formula & space group & case & method & remark & result & expt. \\
\hline
hexagonal mercuric oxide & - & - & revPBE+D3(BJ) & - & enthalpy of formation -0.3 eV atom⁻¹ & formation enthalpy = -90.5 kJ/mol (yellow, hexagonal) \\
monoclinic Zn$_2$ScAl$_3$O$_8$ & No. 8 & on the lattice of Zn2GaAl3O8 & LDA & - & calculated minimum direct band gap 2.705 eV & - \\
β-zinc pyrovanadate & - & - & HSE06 & - & calculated bandgap 3.7 eV & - \\
trigonal HfSnS$_4$ & No. 164 & +2.4% biaxial strain in the (0001) plane & PBE+D3(BJ) & - & lowest optical phonon frequency at Γ (imaginary shown as negative) 26.25 cm-1; ⟨ε$_∞$⟩ 8.147 & - \\
LaYAl2O6 & I-42m & - & LDA & - & conduction-band effective mass 0.64 m_0 & - \\
rhombohedral NbVCo$_6$ & No. 160 & - & GGA-PBE & - & mean atomic volume 11 Å³/atom & - \\
rock-salt lithium chloride & - & - & GGA-PBE & - & conduction-band effective mass 0.47 m_0 & - \\
cubic Ba$_2$BiTaO$_6$ & No. 225 & - & PET-OMat-S (machine-learned potential) & - & mean atomic volume 16 Å³/atom & - \\
trigonal magnesium tin nitride & No. 156 & - & PET-OMAD-S (machine-learned potential) & - & enthalpy of formation -0.3 eV atom⁻¹ & - \\
Fe6CoPt & P4/mmm & -0.5% biaxial strain in the (001) plane & GGA-PBEsol & - & lattice parameter a 4.022 angstrom; lattice constant c 5.804 angstrom; mass per unit volume 10.42 g/cm3; mean NN distance 2.457 angstrom; shortest center-to-vertex distance in the Co coordination polyhedron 2.434 angstrom; longest Co bond length in the first coordination shell 2.434 angstrom & - \\
orthorhombic Hf$_3$SnO$_8$ & No. 38 & +1.2% biaxial strain in the (001) plane & LDA & - & strain energy 5.357 meV atom⁻¹; mean biaxial stress (tension positive) 6.965 GPa & - \\
rutile TiO2 & P42/mnm & +0.75% biaxial strain in the (001) plane & GGA-PBE & - & calculated minimum direct band gap 1.809 eV & unstrained TiO2 (rutile, P42/mnm): smallest direct gap = 3.2 eV \\
trigonal Si$_3$Sb$_4$ & No. 159 & - & PBEsol+D3 & doubtful: it includes the strain energy of another functional's geometry & enthalpy of formation 0.3 eV atom⁻¹ & - \\
Ba3ZrTi2O9 & Amm2 & +1% biaxial strain in the (001) plane & LDA & - & direction-averaged hole mass m$_h$ (harmonic mean) 1.341 m_0 & - \\
cubic ordered GaSb$_{0.75}$P$_{0.25}$ & No. 215 & - & LDA & - & bulk modulus K 62 GPa & - \\
CsAuO2 & P63/mmc & - & GGA-PBE & - & calculated bandgap 0.0 eV & - \\
rhombohedral Li$_8$HfO$_6$ & No. 148 & - & GGA-PBEsol & - & direction-averaged hole mass m$_h$ (harmonic mean) 1.232 m_0 & - \\
trigonal VAsH & No. 156 & on the lattice of VAsF & PBE+D3(BJ) & - & calculated bandgap 0.0 eV & - \\
monoclinic WCrO$_6$ & No. 4 & - & r²SCAN & doubtful & direction-averaged hole mass m$_h$ (harmonic mean) 1.526 m_0 & - \\
C15 YIr2 & Fd-3m & -1% biaxial strain in the (001) plane & MACE-MPA-0 (machine-learned potential) & without LO-TO splitting & highest phonon wavenumber at q = 0 (without LO–TO splitting) 225 cm-1 & - \\
Ba4HfZrTi2O12 & I4/mmm & -0.5% biaxial strain in the (001) plane & GGA-PBEsol & - & direction-averaged hole mass m$_h$ (harmonic mean) 1.160 m_0; strain energy 0.893 meV atom⁻¹; mean biaxial stress (tension positive) -1.884 GPa & - \\
wurtzite indium antimonide & - & - & GGA-PBE & - & lowest optical phonon frequency at Γ (imaginary shown as negative) 29.28 cm-1 & - \\
Ru3Sb4 & C2/m & - & PET-OMAD-S (machine-learned potential) & - & Hill shear modulus 50.98 GPa; aggregate Young's modulus Y (VRH) 135.4 GPa & - \\
monoclinic ordered Hf$_{0.5}$Ti$_{0.5}$WN$_2$O$_2$ & No. 8 & - & GGA-PBE & - & direction-averaged hole mass m$_h$ (harmonic mean) 2.261 m_0 & - \\